the (11-21)[1-100] symmetric tilt grain boundary in hcp Ti, pulled along its normal at 0 K with the lateral lattice held, 36-site bicrystal 5.1 Å across at its narrowest with boundaries 13 Å apart, 520 eV cutoff
functional: r2SCAN
remark: a lower structure of the boundary may exist; the cell's two boundaries interact
½(σ_xx + σ_yy) at peak σ_zz, z along the loading normal, tension positive: 14.0 GPa
shear stress τ on the boundary plane at maximum σ_n: 0.0 GPa

(112)[1-10] symmetric tilt grain boundary in C11b WSi2, pulled perpendicular to the grain boundary at fixed cross-section and 0 K, 42-site bicrystal cell, 4.5 Å across at minimum, grains 14 Å thick, energy cutoff of 450 eV
functional: r2SCAN
½(σ_xx + σ_yy) at peak σ_zz, z along the loading normal, tension positive: 8.6 GPa
shear stress τ on the boundary plane at maximum σ_n: 0.0 GPa